DFT results

We ran r2SCAN on HSE06 geometries on the complex formed by Al-site Mg and Cu at an interstitial site in alpha-Al<sub>2</sub>O<sub>3</sub> (charge +1, spin 1/2, about C1 symmetry, nucleus: O with 4 Al at 1.93 to 2.07 Å and 1 Cu at 1.95 Å, 1.95 Å from the atom with the most spin) and found that its ¹⁷O quadrupolar coupling constant C<sub>Q</sub> is 2.44 MHz and its Voronoi atomic spin population ρ is 0.091 electrons.

When Si on La's site in hexagonal La2O3 in P-3m1 (charge +1, nearly C3v symmetry, local vibrational mode: the 3rd highest of 3, mainly a stretch of O-Si) is calculated with DFT-r2SCAN (remark: its lab check passed, but had no case like this), the ²⁸Si→³⁰Si isotope shift of the harmonic frequency for the defect's Si atom is -9.6 1/cm.